Simulation summary

formula & space group & theory & result \\
\hline
monoclinic CoNb₂O₆ & C2/m & r2SCAN+U shifted to the HSE06 gap & onset of direct absorption at 1 per μm 3.11 eV; calculated onset above band gap 0.35 eV; onset of direct absorption at 10 per μm 3.75 eV; direct absorption at 589 nm 0.00 per μm; efficiency of an ideal solar cell 0.5 μm thick by direct absorption 3.7 % \\
tetragonal Fe₃Ir₂Pt & P4/mmm & r²SCAN & nearest neighbours (Fe–Ir) 2.58 Å; nearest neighbours (Fe–Pt) 2.68 Å \\